[rVV10] GeS2O8 [C2/m], P at the O position (P_O) (site 2 of 3), 1 in 24: energy of substitution = 4.3 eV
[PET-OMat-S (machine-learned potential)] Ag2Se2S [C2/m]: modulus of rigidity (Hill average) = 7.38 GPa, Hill Young's modulus E_H = 20.89 GPa, Γ-point frequency of the computational cell's topmost phonon branch = 352.2 cm^-1, ν_H = 0.414, polycrystalline longitudinal sound velocity = 3.016 km/s, transverse elastic wave velocity in the polycrystal = 1.153 km/s
[r2SCAN+rVV10] RuSc6TeSe [P-6] (remark: doubtful: it includes the strain energy of another functional's geometry): mixing enthalpy with respect to P-62m Sc6RuSe2 and P-62m Sc6RuTe2 = 6.265 meV atom⁻¹
[rev-vdW-DF2] Al4CuAg2 [Imm2], neutral Al vacancy (V_Al) (next to 5 Ag, 3 Al and 4 Cu), 35-atom cell: DOS within ~0.4 eV of E_F = 0.333 states/eV per atom
[PBEsol+DMFT] Ir3CoNb4 [Pm]: long-time d-shell moment in the paramagnet (maximum over sites) = 0.205 μ_B, largest instantaneous d-electron local moment = 1.724 μ_B, effective mass enhancement = 1.159
[PET-OMat-S (machine-learned potential)] IrSr3LiO6 [R-3c], Na at the Sr position (Na_Sr), 1 in 12: energy of substitution = 2.9 eV
[HSE06] (100) ULi3O4 surface [I4/mmm], 4.4 Å film: VBM depth below vacuum = 4.4 eV
[LDA] Pb3SnSe2Te2 [Cm], (010) surface, 11.0 Å film (remark: doubtful: it includes the strain energy of another functional's geometry): specific surface energy = 0.5 J/m2
[PBEsol] YGe2TaO8 [I-4m2]: Debye temperature derived from elastic moduli = 533.0 K
[PBEsol] (001) Co2Rh surface [P4/nmm], 10.4 Å film: specific surface energy = 2.6 J/m2
[PBEsol] (0001) rhombohedral Ni3Se2 surface, 19.0 Å film: specific surface energy = 1.4 J/m2
[HISS] (100) Zn2Hg2CdSe5 surface [I-4m2], 6.3 Å film: computed band gap = 2.2 eV